Simulation summary

- Mg2P (Fm-3m): DFT-PBEsol ΔEf -0.30 eV per atom
- BaMg2N2 (P-3m1): DFT-r2SCAN D_calc 4.52 g/cc, E_hull (compound itself excluded from the hull) 71 meV atom⁻¹, energy of cohesion 3.75 eV per atom
- Zn2Ga (P-6m2): DFT-r2SCAN D_calc 7.16 g/cc, E_hull (compound itself excluded from the hull) 77 meV atom⁻¹, energy of cohesion 1.84 eV per atom, N(EF) 0.22 per eV per atom
- AcThPTe (R3m): DFT-r2SCAN ΔEf -1.68 eV per atom